First-principles data

According to LDA, AgTlS (space group P4/nmm) has a hole effective mass (harmonic mean over directions) of 0.648 m₀. According to r²SCAN, KNaCu2Te2 (space group P-3m1) has a hole effective mass (harmonic mean over directions) of 0.225 m₀, a VRH shear modulus G of 21.11 GPa, an E_VRH of 52.62 GPa, a single-crystal elastic constant C11 of 101.9 GPa, a single-crystal elastic constant C12 of 37.25 GPa and a single-crystal elastic constant C13 of 13.08 GPa.